NdPd3S4 (neodymium palladium sulfide) (space group Pm-3n), (211) surface plane by RPBE (remark: on (211), next to Nd and S) => RPBE dissociative adsorption energy of O2 (adjacent fragments) -2.44 eV
Pt2Ge3 (platinum germanide) (space group Pnma), (410) surface plane by RPBE (remark: on (410), next to Ge and Pt) => RPBE dissociative adsorption energy of O2 (adjacent fragments) -3.09 eV
La3Pd4 (space group R-3), (14-50) surface by RPBE (remark: on (14−50), next to La and Pd) => RPBE dissociative adsorption energy of O2 (adjacent fragments) -7.55 eV
Pd6Ag3Ge (palladium silver germanide) (space group P21/m), (31-1) surface plane by RPBE (remark: on (31−1), next to Ag and Pd) => RPBE dissociative adsorption energy of O2 (adjacent fragments) -0.88 eV